Simulation summary

## t-ZrO$_2$:Al (P42/nmc) with 6.25% Al on the cation sublattice and 1.56% charge-compensating V_O on the O sublattice, clamped to the polar phase's (001) plane at -2% biaxial strain, in its own lowest orientation, one quasi-random Zr30Al2O63 cell
r²SCAN+rVV10 results
effective coordination number around Al: 4.0
mean interatomic distance from Al to its bonded neighbors: 1.818 Å
effective coordination number around Zr: 6.7
mean interatomic distance from Zr to its bonded neighbors: 2.138 Å
effective coordination number around O: 3.2
mean interatomic distance from O to its bonded neighbors: 2.111 Å

## yttrium copper silicide YCu$_2$Si$_2$ (space group No. 139)
LAK results
remark: not checked against measurements
a-axis ρ₀λ figure of merit in the constant-mean-free-path approximation: 17.4 ×10⁻¹⁶ Ω m²
ρλ along the c axis at constant λ: 14.9 ×10⁻¹⁶ Ω m²
(ρ₀λ)_avg, average over transport directions, constant mean free path: 16.5 ×10⁻¹⁶ Ω m²

## isolated neutral Ne–Tc atom pair, lowest electronic state found
scalar-relativistic r²SCAN results
E(next) − E(lowest) for the electron configurations found at R = 0.9 Å: 0.78 eV
E(next) − E(lowest) for the electron configurations found at R = 1 Å: 0.81 eV
E(next) − E(lowest) for the electron configurations found at R = 1.1 Å: 0.37 eV
E(next) − E(lowest) for the electron configurations found at R = 1.2 Å: 0.71 eV
E(next) − E(lowest) for the electron configurations found at R = 1.3 Å: 0.85 eV
E(next) − E(lowest) for the electron configurations found at R = 1.4 Å: 0.79 eV

## gaseous AlMe(iPr)⁺, singlet, cation of: isopropyl(methyl)aluminium
ωB97X-D3(BJ) results
ZPE correction: 3.523 eV

## the aqueous cleavage of the Si-O bond of Si(NH2)3-OSiH3 (a cluster model of silicon oxynitride) by water (helped by H3PO4), 3 further explicit waters, etchant at 1 mol/L, an alternative to the lowest path found, associative path
PBE0-D3(BJ)/SMD//B3LYP-D4 results
remark: this method missed its lab check
Gibbs free energy of activation ΔG‡ at 25 °C for the greatest climb from the reactants or any previously reached minimum: 97.7 kJ/mol

## reaction in water with HF and Hf(OH)$_3$(OHf(OH)$_3$) as reactants and HfF(OH)$_3$ and Hf(OH)$_4$ as products, undissociated molecules at 1 mol/L in pure water, no explicit solvent
LC-ωPBE-D3(BJ)/SMD//B3LYP-D4 results
remark: checked against only a few measurements; the continuum hydrates HF too weakly
Gibbs free energy of reaction at 25 °C: -52.9 kJ/mol

## surface reaction OSiO_ads → SiO_ads + O_ads on CoAl(110), Al/Co termination
RPBE//rev-vdW-DF2 results
remark: not checked against measurements
ΔE$_{rxn}$ (species adsorbed separately): 0.45 eV

## EtOH adsorbed on bare Ge(100), with buckled dimers (p(2×2)), coverage 0.78 per nm², intact
rev-vdW-DF2//r²SCAN+rVV10 results
remark: the same calculation in r2SCAN+rVV10 missed its lab check
adsorption energy (negative if bound): -0.76 eV

## gaseous C2F3I, name: trifluoroiodoethylene
PBE0-D3(BJ)//ωB97X-D3(BJ) results
remark: not checked against measurements
adiabatic electron affinity: 1.01 eV
vertical detachment energy (VDE) of the anion: 2.68 eV

## the gas-phase dissociative electron attachment e⁻ + MoCl5(NCO) → MoCl5⁻ + NCO
B2GP-PLYP-D3(BJ)//ωB97X-D3(BJ) results
remark: not checked against measurements
thermochemical reaction threshold ΔE(0 K): -1.87 eV

## aqueous cleavage of the Si-O bond of Si(OH)2(O⁻)-OSiH3 (a cluster model of SiO2 in an alkali) by water (helped by H3PO4), 3 further explicit waters, etchant at 1 mol/L, associative path
ωB97M-V/SMD//B3LYP-D4 results
remark: this method missed its lab check
gas-phase electronic energy term in the Gibbs free energy barrier ΔG‡ at 25 °C: 40.6 kJ/mol
continuum solvation correction ΔΔG_solv to the free-energy barrier at 25 °C: 12.5 kJ/mol
contribution of the zero-point energy change to the free energy of activation at 25 °C: -0.6 kJ/mol
thermal enthalpy component of the free energy barrier at 25 °C: -1.9 kJ/mol
entropic contribution (−TΔS‡) to the Gibbs free energy of activation at 25 °C: 5.8 kJ/mol

## SiHCl$_3$ + HCl → SiCl$_4$ + H$_2$ (gas-phase protonolysis)
PW6B95-D3(BJ)//ωB97X-D3(BJ) results
enthalpy of reaction at 298 K: -76.3 kJ/mol

## titanium silicide TiSi$_2$ (space group No. 70), freestanding nanowire (growth direction [010], diameter 0.57 nm), with a the shortest axis and c the longest, 15 atoms per repeat, as Ti5Si10
RPBE on rescaled r²SCAN geometries results
remark: partly reconstructed from the ideal cut
broadened density of states at the Fermi level (E$_F$ in the band gap): 0.0154 states/(eV atom)

## gas-phase ion-pair formation e⁻ + MnCp → Mn⁺ + Cp⁻ + e⁻
B2GP-PLYP-D3(BJ)//ωB97X-D3(BJ) results
remark: not checked against measurements
thermochemical reaction threshold ΔE(0 K): 7.88 eV

## amorphous In-Ga-Zn oxide (In:Ga:Zn = 5:1:3), O atom (bonded to 3 In; 3.94 Å from the defect) at an O vacancy holding one H (charge +1; as H on metal; the missing O was bonded to 3 In and 1 Zn; nearest metals In at 2.0 Å, In at 2.4 Å, In at 2.5 Å, Zn at 2.9 Å and In at 3.4 Å)
r²SCAN results
remark: not checked against measurements; a learned potential made the glass; the structure isn't a minimum in HSE06; without the cell's charged background, about 0.2 eV higher per unit of positive charge; with the core hole its sign may differ
initial-state O 1s binding energy relative to the average for oxygen in the defect-free film: -0.56 eV
ΔE$_B$(O 1s, initial state) with respect to the same site in the defect-free cell: -0.01 eV

## CH$_3$CHC* → CH$_2$CHC* + H* on the Al-terminated Al$_3$Ta(110) surface
RPBE//rev-vdW-DF2 results
energy barrier for the surface reaction from the adsorbed initial state: 1.47 eV

## B-for-Ta substitution in amorphous TaN, mean over sites
r²SCAN results
remark: not checked against measurements; a learned potential made the glass; some hops don't start from their lowest state; sites were chosen for an easy hop of the host's atom
activation barrier for a jump into an adjacent vacant Ta site: 1.77 eV

## alpha-quartz SiO2 (space group P3221), As on Si's site next to S on O's site, charge +1, atom: O with 1 Si at 1.68 Å and 1 As at 1.69 Å, 1.7 Å from the defect
r²SCAN ΔSCF results
remark: such values missed their lab check
O 1s core-electron binding energy shift (ΔCEBE) relative to the pristine lattice: 1.70 eV
initial-state component of the oxygen 1s XPS chemical shift, referenced to the defect-free host: 2.36 eV
final-state term of the O 1s CLS (referenced to the defect-free bulk): -0.66 eV

## gas-phase dissociative ionization e⁻ + Zn(OH)(dmap) → Zn(OH) + dmap⁺ (rearranged) + 2 e⁻, dmap: 1-dimethylamino-2-propoxo
r²SCAN-D4//ωB97X-D3(BJ) results
remark: not checked against measurements
thermochemical reaction threshold ΔE(0 K): 9.03 eV

## H-transfer step from adsorbed AlHF$_2$ to the Ir(111) surface, AlHF$_2$* → AlF$_2$* + H*
harmonic transition-state theory on optB88-vdW//rev-vdW-DF2 results
remark: the same calculation in rev-vdW-DF2 missed its lab check on barriers; no saddle was found on the path
log₁₀(k_−1/s⁻¹), reverse step, per site with θ = 1 for each reacting adsorbate, T = 300 °C: 12.6
log10 of the reaction probability per gas-surface collision at 300 °C: 0.0

## F/TiN(111) (1 ML, adsorbed at the next-layer N sites), reaction F* + aniline → NHPh* + HF, 0.93 nm² cell, gas at 10 Pa
transition-state theory on rev-vdW-DF2//r²SCAN+rVV10 results
remark: not checked against measurements
Arrhenius activation energy for product desorption into the gas phase at 250 °C: 0.13 eV
250 °C desorption rate constant of the gaseous product, as log10(k/s⁻¹): 13.0

## freestanding (101)-oriented tetragonal Hf$_{0.5}$Zr$_{0.5}$O$_2$ (P42/nmc) thin film with a thickness of 5 cation layers, indexed on a 3.6 × 3.6 × 5.2 Å cell, Hf and Zr in alternate planes, with 2 × (O replaced by NH) on each face per 45 Å² cell
one-shot HSE06 on r²SCAN+rVV10 orbitals and geometries results
remark: not checked against measurements; sensitive to the arrangement of H
change in ionization potential relative to the bare film (from the bulk VBM, averaged over both surfaces): -0.95 eV

## gas-phase dissociative ionization e⁻ + Ru(acac)2(CO)2 → Ru(acac)2(CO)⁺ + CO + 2 e⁻, acac: acetylacetonato
ωB97M-V//ωB97X-D3(BJ) results
remark: not checked against measurements
thermochemical reaction threshold ΔE(0 K): 8.56 eV

## Os (space group No. 194)
PBEsol on rescaled r²SCAN geometries results
remark: not checked against measurements
bulk ballistic G/A along [1-100] (T = 300 K): 1.14 ×10¹⁵ S/m²

## L12 TiIr$_3$ (space group No. 221), r2SCAN structure
LAK + Boltzmann transport with a constant mean free path results
remark: not checked against measurements
[ρ(B) − ρ(0)]/ρ(0) (orbital, B ⊥ J, mean of three axes, Bλ = 100 T nm): 1.2 %
[ρ(B) − ρ(0)]/ρ(0) (orbital, B ⊥ J, mean of three axes, Bλ = 1000 T nm): 33 %
orbital magnetoresistance with field parallel to current (average of three axes, B times mean free path = 100 T nm): 0.41 %
orbital magnetoresistance with field parallel to current (average of three axes, B times mean free path = 1000 T nm): 7.2 %

## hydroxylated (0001) face of α-Al$_2$O$_3$ with 5.1 singly coordinated and 5.1 multiply coordinated OH groups per nm², band of the O-H stretch of OH bonded to three Al (7 modes per cell), 1.4 nm² cell
PBEsol results
mean internuclear distance r of the bonds taking part in the stretch: 0.985 Å

## monoclinic HfO$_2$, phosphorus incorporated on the oxygen sublattice, threefold O site, charge +5, P relaxed off the site, like an interstitial beside a vacancy
r²SCAN results
P displacement from the ideal lattice site: 1.32 Å

## MoOCl/MoSi$_2$(110) (tetragonal phase, Mo/Si-terminated)
rev-vdW-DF2 results
remark: this method missed its lab check
adsorption energy E$_{ads}$ (negative = bound): -5.46 eV
E$_{form}$ using solid Mo and HCl, H$_2$O and H$_2$ gases as references: -2.01 eV

## alpha-GeTe, aluminum incorporated on the germanium sublattice, in the growth that favours it most, with chemical potentials relative to the elements of -1.22 eV for Al and 0 eV for Ge
r²SCAN+rVV10 with HSE06 band edges results
remark: not checked against measurements
formation energy at the VBM for charge state +1: 0.85 eV
formation energy at the VBM for charge state 0: 1.06 eV
formation energy at the VBM for charge state -1: 1.47 eV
midgap formation energy: 1.06 eV

## zircon-type HfSiO$_4$, nitrogen incorporated on the oxygen sublattice, charge +3, spin 1, about C1 symmetry, nucleus: N with 1 O at 1.29 Å and 2 Hf at 2.52 to 2.89 Å, part of the defect and with the most spin
HSE06 results
remark: this charge is never the stable one; a lower, rearranged state exists
isotropic ¹⁴N hfcc: 30.3 MHz
b(¹⁴N) in A∥ = a + 2b: -21.9 MHz
¹⁴N nuclear quadrupole coupling constant: 2.44 MHz
asymmetry parameter of the electric-field-gradient (EFG) tensor: 0.47
local spin population from Voronoi analysis: 1.502 electrons
integrated s spin density inside the atomic PAW sphere: 0.041 electrons

## surface reaction MoO$_2$Br$_2$_ads → MoOBr$_2$_ads + O_ads on Mo(110) with 8.0 × 10¹⁴ cm⁻² of preadsorbed O, 1.12 nm² cell
harmonic transition-state theory on RPBE//rev-vdW-DF2 results
remark: the layer rearranges into a higher form than its reference, and a lower one may exist; it may split as it lands; the barrier may be far too high, as the path may not begin at the reactant's lowest pose; the saddle has no imaginary mode on a rigid slab
log10 k$_{fwd}$ (s⁻¹) at 200 °C: 7.7
log10 k$_{fwd}$ (s⁻¹) at 300 °C: 8.6
log10 k$_{fwd}$ (s⁻¹) at 400 °C: 9.2

## one Ne atom on free-standing monolayer 1H-MoS2 with O in place of one S of the upper face, at the transition state for passing through
RPBE-D3(0) on r²SCAN+rVV10 geometries results
remark: bonds of the sheet break open; new bonds form within the sheet
net spin magnetisation: 2 μ_B